Calculated properties

compound & symmetry & theory & remark & ΔEf [eV atom⁻¹] \\
\hline
Ga2Mn2Se5 & P-3m1 & DFT-LDA & not the ground state & -0.35 \\